First-principles data

crystal  case  theory  result
C2H5 adsorbed on Mo/Si-terminated tetragonal MoSi2(110)  -  rev-vdW-DF2  net Bader charge of the adsorbate -0.63 e; ΔΦ upon adsorption (1 adsorbate per 1.25 nm²) -0.26 eV; highest harmonic wavenumber of the adsorbate 3008 cm⁻¹
CH3OH adsorbed on Ru(10-15) precovered with 1.8 PhEt per nm²  1.69 nm² cell, PhEt: ethylbenzene  rev-vdW-DF2  net Bader charge of the adsorbate -0.03 e; Δφ on adsorption -0.20 eV; highest harmonic wavenumber of the adsorbate 3266 cm⁻¹